{"formula": "RhIrAl2", "sg": "#123", "xc": "r2SCAN", "states at the Fermi level per eV per atom of its element (Rh 4d)": 0.53, "states at the Fermi level per eV per atom of its element (Ir 5d)": 0.33, "states at the Fermi level per eV per atom of its element (Al 3p)": 0.12}
{"formula": "TiNi3Al2", "sg": "#123", "xc": "r2SCAN", "states at the Fermi level per eV per atom of its element (Ti 3d)": 1.13, "states at the Fermi level per eV per atom of its element (Ni 3d)": 0.56, "states at the Fermi level per eV per atom of its element (Al 3p)": 0.23}
{"formula": "Cu2AgZn", "sg": "#63", "xc": "r2SCAN", "states at the Fermi level per eV per atom of its element (Cu 3d)": 0.076, "states at the Fermi level per eV per atom of its element (Ag 4d)": 0.043, "states at the Fermi level per eV per atom of its element (Zn 3d)": 0.005}
{"formula": "V12Ga3Sb", "sg": "#47", "xc": "r2SCAN", "states at the Fermi level per eV per atom of its element (V 3d)": 1.13, "states at the Fermi level per eV per atom of its element (Ga 4s)": 0.019, "states at the Fermi level per eV per atom of its element (Ga 4p)": 0.21, "states at the Fermi level per eV per atom of its element (Sb 5s)": 0.012, "states at the Fermi level per eV per atom of its element (Sb 5p)": 0.11}
{"formula": "kappa-Co3AlC", "xc": "r2SCAN", "states at the Fermi level per eV per atom of its element (Co 3d)": 0.47, "states at the Fermi level per eV per atom of its element (Al 3p)": 0.11, "states at the Fermi level per eV per atom of its element (C 2p)": 0.17}
{"formula": "Rb4IrO6", "sg": "R-3c", "xc": "r2SCAN", "states at the Fermi level per eV per atom of its element (Ir 5d)": 0.97, "states at the Fermi level per eV per atom of its element (O 2p)": 0.30}
{"formula": "HfZr2Pt9", "sg": "P4/mmm", "xc": "r2SCAN", "states at the Fermi level per eV per atom of its element (Hf 5d)": 0.080, "states at the Fermi level per eV per atom of its element (Zr 4d)": 0.13, "states at the Fermi level per eV per atom of its element (Pt 5d)": 0.024}
{"formula": "Pd5AgAs2", "sg": "#71", "xc": "r2SCAN", "states at the Fermi level per eV per atom of its element (Pd 4d)": 0.33, "states at the Fermi level per eV per atom of its element (Ag 4d)": 0.065, "states at the Fermi level per eV per atom of its element (As 4s)": 0.064, "states at the Fermi level per eV per atom of its element (As 4p)": 0.55}